Au6 Ba2 Cu1 In1 (C2/m, #12) | r2SCAN | calculated E_g^SOC 0.00 eV
As1 Ni1 Sr1 (I4_1md, #109) | r2SCAN | mean atomic volume 21.1 Å³/atom
Au2 Ca1 O8 Sr4 (I4/mmm, #139) | r2SCAN | electron effective mass in the ab plane 0.44 m0 | c-axis electron effective mass 3.2 m0
Ga2 Mg1 Se4 (P-42m, #111) | r2SCAN+rVV10 | E_form -0.91 eV/atom